Computed values

trigonal Al<sub>2</sub>Pt<sub>2</sub>LaZn in P-3m1, no. 164, using the MgLaPt<sub>2</sub>Al<sub>2</sub> cell parameters; HSE06 hybrid DFT; density of states within about 0.2 eV of the Fermi level 0.400 states/eV per atom
Rh3As2 in P-4m2; PET-MAD-S 1.6 (machine-learned potential); highest zone-centre vibration of the computed cell 288.5 cm⁻¹
tetragonal Pd<sub>5</sub>Mn in P4/mmm, no. 123; MACE-MPA-0 (machine-learned potential) (remark: not the ground state); lowest optical phonon at the zone centre (negative if imaginary) 74.12 cm⁻¹
Ga2PAs in P3m1; MS-PBEl; volume 22 Å³ per atom
rock salt cadmium oxide, biaxially strained by +1.2% in the (001) plane; r2SCAN meta-GGA; lowest optical phonon at the zone centre (negative if imaginary) 231.0 cm⁻¹
cubic copper tantalum sulfide in P-43m, no. 215; DFT (PBEsol); bulk modulus 93 GPa
Sr2MnO4 in I4/mmm, +2.4% biaxial strain in the (100) plane, other dimensions held; r2SCAN meta-GGA (remark: not the ground state); net magnetic moment 0.4 μB per atom
rhombohedral Zn<sub>2</sub>PtBa in R-3m, no. 166; MACE-MPA-0 (machine-learned potential); bulk modulus 49 GPa